First-principles data

* MgCN2 (I-42d), B substituting for C, 1 in 8: HSE12s theoretical largest spacing between adjacent energy levels near the Fermi level 3.403 eV, theoretical HOMO-LUMO energy gap ΔE_HL 1.819 eV, net spin magnetic moment per cell 1 μ_B, maximum site-projected spin moment 0.386 μ_B
* trigonal KGeVCl6 (P312, No. 149): r2SCAN maximum site-projected spin moment 2.081 μ_B
* WMoGe2Si2 (P4/mmm), (110) surface, 9.2 Å film: r2SCAN average distance from each atom to its closest neighbor 2.548 angstrom, separation of the film's two opposite outermost atomic planes 7.156 angstrom, shortest interatomic distance 2.442 angstrom
* Cr2Al3 (P4132): HSE06 average DOS within approximately ±0.4 eV of the Fermi level 0.517 states/eV per atom
* tetragonal zircon BiVO4 (I41/amd), W substituting for V, 1 in 6: r2SCAN (remark: doubtful) substitution energy 2.18 eV
* tetragonal Sn2AlLa9 (P4/mmm, No. 123), lead dopant on a tin site (PbSn), 1 in 4: r2SCAN substitution energy 0.25 eV
* V2O3 (R-3): HSE03 maximum site-projected spin moment 1.729 μ_B [lab value: V2O3 (monoclinic, C2/c): ordered moment 1.2 μB (for V, antiferromagnetic phase)]
* trigonal RhKRb2Cl6 (P-3m1, No. 164): HSE06 (remark: doubtful) m_h* (harmonic average over directions) 5.139 m_0
* tetragonal In5NiRh4(101) surface (P4/mmm, No. 123), 9.2 Å film: r2SCAN+rVV10 average DOS within approximately ±0.2 eV of the Fermi level 0.598 states/eV per atom
* orthorhombic Al3Ga2As3Sb2(100) surface (Imm2, No. 44), 4.1 Å film: HSE06 electron affinity χ 3.67 eV
* orthorhombic Ga2Ta4N(100) surface (Pbam, No. 55), 7.2 Å film: r2SCAN average distance from each atom to its closest neighbor 2.254 angstrom, separation of the film's two opposite outermost atomic planes 5.552 angstrom, shortest interatomic distance 2.060 angstrom
* hexagonal NiPd3 (P63/mmc, No. 194): LDA magnetic moment per atom 0.45 μ_B/atom